First-principles data

Formula; Symmetry; Theory; Result
N1 Zr6; #162; DFT-PBEsol; "wavenumber of the lowest-lying optical phonon at the Brillouin zone centre (negative if imaginary) 96.35 cm^-1; phonon-limited basal-plane resistivity at 300 K 101.3 uOhm cm; c-axis electron-phonon resistivity at 300 K 85.84 uOhm cm; electron-phonon interaction constant lambda 0.881; mean free path le of conduction electrons at 300 K 2.758 nm"
RhNiAl2; Cmmm; DFT-r2SCAN; wavenumber of the lowest-lying optical phonon at the Brillouin zone centre (negative if imaginary) 130.9 cm^-1